DFT results

formula  system  functional  remark  result
(benzene)(1,3-cyclohexadiene)ruthenium adsorbed on amorphous SiO2 with 2.1 OSiMe3 and 2.1 OH per nm²  undissociated, 0.69 molecules/nm²  HSE06-D3//r²SCAN+rVV10  not checked against measurements; one small patch, and a learned potential made the glass; the surface is metastable, as it has a lower form  energy of adsorption, negative when adsorption is favorable -0.83 eV
H2S adsorbed on Si(111), with one OH on each top Si atom  coverage 0.87 per nm², intact  RPA@PBEsol//r²SCAN+rVV10  not checked against measurements; an idealized termination  energy of adsorption, negative when adsorption is favorable -0.29 eV
tBuNH2 adsorbed on fluorinated monoclinic HfO2(-111), with 18.3 F per nm²  undissociated, 0.76 molecules/nm²  r²SCAN+rVV10  not checked against measurements; the surface is metastable, as it has a lower form; a bond of the surface opens  energy of adsorption, negative when adsorption is favorable -1.54 eV
TaCl₅/a-Al₂O₃ with 7.2 surface OH groups per nm²  undissociated, 0.90 molecules/nm²  rev-vdW-DF2//r²SCAN+rVV10  not checked against measurements; one small patch, and a learned potential made the glass; the surface is metastable, as it has a lower form; a bond of the surface opens  energy of adsorption, negative when adsorption is favorable -1.80 eV
CoCp2 adsorbed on β-Si3N4(0001) with 6.0 NH2 and 6.0 NH per nm²  undissociated, 0.67 molecules/nm²  ωB97M-V//r²SCAN+rVV10  not checked against measurements  energy of adsorption, negative when adsorption is favorable -0.58 eV
Ru(CH2CHCHCH2)(PhEt) adsorbed on Ru(0001) precovered with 3.8 NH per nm²  1.59 nm² cell, PhEt: ethylbenzene  rev-vdW-DF2  this method missed its lab check on clean surfaces  E_ad (negative = bound) -2.11 eV; E_ads − E_ads(clean surface), positive if weaker 1.28 eV